DFT results

- Ga2S2Te (space group I41md), neutral Li interstitial, 30-atom cell, from the pure elements: r2SCAN meta-GGA (remark: doubtful: it includes the strain energy of another functional's geometry) formation enthalpy -0.12 eV
- ordered Sn0.5Si0.5O2 (space group P21, no. 4), neutral O-site vacancy (VO) (site 3 of 4), 24 atoms per supercell, pure elements as reference: GGA-PBEsol formation enthalpy 3.36 eV
- GeSi2N4 (space group I-42d, no. 122), neutral N-site vacancy (VN), 28 atoms per supercell, pure elements as reference: MACE-MPA-0 (machine-learned potential) formation enthalpy 3.38 eV
- HfZrCN (space group P4/mmm), neutral N vacancy, 32-atom cell, from the pure elements: PET-OMat-S (machine-learned potential) formation enthalpy 3.65 eV